{"compound": "rutile NbO2", "space_group": "P42/mnm, No. 136", "system": "at 2.5 GPa", "method": "PET-OMat-S (machine-learned potential)", "remark": "without LO-TO splitting", "maximum zone-center phonon frequency (no LO-TO splitting) [cm^-1]": 694}